| formula | symmetry | system | theory | remark | result |
|---|---|---|---|---|---|
| aqueous [Ca(SO4)(H2O)7] | - | square antiprismatic, singlet, ligand bound by 1 sulfuryl O; ligand, in any protonation state: sulfate | ωB97M-V/SMD//B3LYP-D4 with no outer waters | - | intrinsic atomic orbital charge on Ca 1.75 e; intrinsic atomic orbital charge on the SO4 ligand -1.74 e; mean intrinsic atomic orbital charge per water ligand 0.00 e; intrinsic atomic orbital charge on the most positive H 0.424 e |
| Si–Si scission by HF(aq) in SiH₃-SiH₃ (Si cluster model) | - | 6 further explicit waters, etchant at 1 mol/L, associative path | DLPNO-CCSD(T)/CBS//B3LYP-D4 plus ωB97M-V/SMD solvation | this method missed its lab check; the change with temperature is unreliable | log10 of the Eyring rate per bond in s⁻¹ (80 °C, 1 mol/L of etchant) -3.6 |
| reaction AlH3(N(CH3)3)* → AlH3* + N(CH3)3* on Al/Cu-terminated η2-CuAl(001) (axes b < c < a) | - | - | harmonic transition-state theory on r2SCAN+rVV10//rev-vdW-DF2 | the same calculation in rev-vdW-DF2 missed its lab check on barriers; the saddle has no imaginary mode on a rigid slab | log10 of the forward rate constant in s⁻¹ (200 °C) -1.7; log10 of the forward rate constant in s⁻¹ (300 °C) 1.0; log10 of the forward rate constant in s⁻¹ (400 °C) 2.9; log10 of the backward rate constant in s⁻¹ (300 °C, per site at unit coverages) 2.2; log10 of the reaction probability per collision from the gas (300 °C) 0.0 |
| zinc-blende InSb | F-43m | Pb on In's site | DD-RSH-CAM + a hydrogenic model with r2SCAN's band mass | an unsure finite-size correction; spin-orbit coupling matters here, and is left out; this method missed its lab check | transition level above valence band (+1/0) 0.44 eV; transition level below conduction band (+1/0) 0.00 eV |
| 4H-silicon carbide | - | P-for-C substitution next to a Mg-for-Si substitution, on the quasi-cubic site of C and the quasi-cubic site of Si, net spin 3 μB at charge +2 and 2 μB at charge +1 | DD-r2SCAN | the spin is unsure; such values missed their lab check | vertical emission energy if radiative (electron capture at charge +2) 2.86 eV; vertical photoionization energy (hole release from charge +2) 0.64 eV |
| gaseous WSF3 | - | name: trifluorosulfidotungsten | G0W0@ωB97X-D3(BJ)//ωB97X-D3(BJ) | not checked against measurements | binding energy of occupied level 1 (counted from the highest, with levels of like energy grouped) 8.8 eV; binding energy of occupied level 2 (counted from the highest, with levels of like energy grouped) 11.2 eV; binding energy of occupied level 3 (counted from the highest, with levels of like energy grouped) 11.2 eV; binding energy of occupied level 4 (counted from the highest, with levels of like energy grouped) 11.6 eV; binding energy of occupied level 5 (counted from the highest, with levels of like energy grouped) 12.5 eV; binding energy of occupied level 6 (counted from the highest, with levels of like energy grouped) 15.4 eV |
| hexagonal molybdenum monocarbide | No. 187 | Ti diffusion via vacancies, on Mo's site, paired with a vacancy of Mo | PBEsol on r2SCAN geometries | the same calculation in r2SCAN missed its lab check | activation energy of diffusion at a fixed vacancy concentration 2.86 eV |
| bond scission in adsorbed SiFI₃ yielding SiI₃* + F* on the Ni/Si termination of NiSi(010) (Miller indices for b < a < c) | - | - | harmonic transition-state theory on r2SCAN+rVV10//rev-vdW-DF2 | the same calculation in rev-vdW-DF2 missed its lab check on barriers; an adsorbate has partly split; it probably has a faster way to split; only an estimate, as no saddle converged; a reactant or product has no intact minimum | log10 of the backward rate constant in s⁻¹ (300 °C, per site at unit coverages) -0.8 |